Calculated properties

formula & symmetry & system & functional & remark & highest optical phonon frequency at Γ [cm^-1] \\
\hline
ScZnInO4 & R3m & -1.6% uniaxial strain along [11-20] & SevenNet-l3i5+D3(BJ) (machine-learned potential) & without LO-TO splitting & 605 \\
tetragonal ScSi$_2$TaO$_8$ & I$\bar{4}$, #82 & - & MACE-MPA-0 (machine-learned potential) & without LO-TO splitting & 843 \\
LiNbS3 & R3c & - & PBEsol & without LO-TO splitting & 446 \\
Al5PAs4 & I-4m2 & - & MACE-MPA-0 (machine-learned potential) & without LO-TO splitting & 404 \\
monoclinic NiP$_2$ & C2/c, #15 & +0.8% biaxial strain parallel to (100) & LDA & without LO-TO splitting & 461 \\
SnPtSe$_2$S$_2$ & - & 2D sheet, both in-plane lattice constants changed by +3% & PBEsol & without LO-TO splitting & 317 \\
TaMoC2 & P-6m2 & - & PET-OMat-S (machine-learned potential) & without LO-TO splitting & 652 \\
ZrPI & - & sheet & PET-MAD-S 1.6 (machine-learned potential) & without LO-TO splitting & 308 \\
rhombohedral Ga$_5$ScN$_6$ & R3, #146 & cell parameters taken from Ga$_5$AlN$_6$ & GFN1-xTB (tight binding) & without LO-TO splitting & 490 \\
trigonal W$_2$MoS$_6$ & P3m1, #156 & +1.5% biaxial strain parallel to (0001) & PET-MAD-S 1.6+D3(BJ) (machine-learned potential) & without LO-TO splitting & 435 \\
HfSiSe & P4/nmm & - & r2SCAN & without LO-TO splitting & 342 \\
rhombohedral Li$_2$SnWO$_6$ & R3, #146 & - & PET-OMat-S+D3(BJ) (machine-learned potential) & without LO-TO splitting & 844 \\